Simulation summary

Compound & Space group & Case & Theory & Result \\
\hline
Pb2YSbO6 & Fm-3m & on the lattice of Ba2YSbO6 & r²SCAN & median ħω of optical transitions 6.204 eV \\
In4N3P & Cm, no. 8 & - & MACE-MPA-0 (machine-learned potential) & volume 18.2 Å3/atom \\